DFT results

At the DFT (r2SCAN) level, Ca3Sn(CN2)4 (space group R3m) shows an average volume per atom of 14.9 Å^3/atom.